Calculated properties

Compound & Symmetry & System & Method & Result \\
\hline
CsLiMoO$_{4}$ & No. 143 & - & r²SCAN+U & theoretical density 3.59 g/cm³; ΔE vs. competing phases 51 meV/atom \\
KNiO$_{2}$ & No. 122 & - & r²SCAN+U & theoretical density 3.63 g/cm³ \\
Sc$_{3}$AlH & No. 221 & - & r2SCAN & theoretical density 3.10 g/cm³; ΔE vs. competing phases 68 meV/atom; cohesion energy 3.99 eV atom⁻¹; Fermi-level density of states 0.60 per eV per atom \\
Sr$_{3}$WO$_{6}$ & No. 148 & - & r2SCAN & theoretical density 6.04 g/cm³; ΔE vs. competing phases 26 meV/atom; cohesion energy 6.01 eV atom⁻¹ \\
Ni$_{3}$Pd$_{3}$SnTe$_{2}$ & No. 107 & - & r2SCAN & theoretical density 9.25 g/cm³; ΔE vs. competing phases 60 meV/atom; cohesion energy 4.04 eV atom⁻¹; Fermi-level density of states 0.51 per eV per atom \\
NaBi$_{3}$O$_{4}$Br$_{2}$ & No. 38 & - & r2SCAN & theoretical density 7.38 g/cm³; ΔE vs. competing phases -28 meV/atom; cohesion energy 3.62 eV atom⁻¹ \\
Mg$_{3}$TeF$_{4}$ & No. 115 & - & r²SCAN+rVV10 & theoretical density 3.36 g/cm³; ΔE vs. competing phases 154 meV/atom; cohesion energy 4.44 eV atom⁻¹ \\
PdCd$_{2}$ & No. 123 & - & r2SCAN & theoretical density 8.51 g/cm³; Fermi-level density of states 0.45 per eV per atom \\
AcHO & No. 166 & - & r²SCAN+D4 & theoretical density 7.76 g/cm³; ΔE vs. competing phases -39 meV/atom \\
Th$_{3}$Si$_{4}$ & No. 71 & - & r2SCAN & theoretical density 8.47 g/cm³; cohesion energy 5.90 eV atom⁻¹; Fermi-level density of states 0.59 per eV per atom \\
Cu$_{2}$MoTe$_{4}$ & No. 121 & - & r2SCAN & theoretical density 6.00 g/cm³; ΔE vs. competing phases 24 meV/atom; cohesion energy 3.36 eV atom⁻¹ \\
Ac$_{2}$BeO$_{4}$ & No. 62 & - & r2SCAN & theoretical density 9.15 g/cm³; cohesion energy 6.59 eV atom⁻¹ \\
NaPdPCl$_{6}$ & No. 2 & - & r²SCAN+rVV10 & theoretical density 2.53 g/cm³; ΔE vs. competing phases 6 meV/atom; cohesion energy 3.00 eV atom⁻¹ \\
RbIn$_{2}$Ga$_{2}$P$_{2}$ & No. 71 & - & PBEsol & theoretical density 4.53 g/cm³; Fermi-level density of states 0.29 per eV per atom \\
half-Heusler MgCuSn & - & - & r2SCAN & theoretical density 5.82 g/cm³; cohesion energy 3.14 eV atom⁻¹; Fermi-level density of states 0.326 per eV per atom \\
Hg2MoO4·H2O & P-1 & no spin & r²SCAN+rVV10 & theoretical density 7.13 g/cm³; cohesion energy 3.89 eV atom⁻¹ \\